InScAl<sub>2</sub>N<sub>4</sub> (space group No. 156), on the lattice of InGaAl2N4 / DFT (PBEsol) (remark: without LO-TO splitting) / ω$_{max}$(Γ) 806 cm^-1